DFT results

Formula; Symmetry; Theory; Remark; net spin moment [μ_B/atom]
InO2H; No. 31; r2SCAN+rVV10; -; 0.00
InGaSe2; P63mc; r2SCAN+rVV10; -; 0.00
GaAg3Br2Cl4; No. 157; r2SCAN+D4; -; 0.00
Sr3MgPt2; P21/m; r2SCAN+rVV10; -; 0.00
Sc3BBi; No. 221; r²SCAN; -; 0.00
Cd2Pd2Ba; No. 139; r²SCAN; -; 0.00
alpha-HfNI; -; HSE06+D3; -; 0.00
Cr2PbS4; No. 10; r2SCAN+rVV10; -; 0.86
HgIF; No. 59; r2SCAN+D4; -; 0.00
Cs2InAlF6; Fm-3m; r2SCAN+rVV10; -; 0.00
NbK3Se4; No. 62; r2SCAN+rVV10; -; 0.00
SnPb2F6; No. 27; r2SCAN+rVV10; -; 0.00
VLi3F6; No. 33; r2SCAN+U; the magnetic order is undecided; 0.20
Cs3SbSe3; No. 198; r2SCAN+rVV10; -; 0.00
YLaSi2H2; No. 38; r²SCAN; -; 0.00
ScLiO2; No. 227; r²SCAN; -; 0.00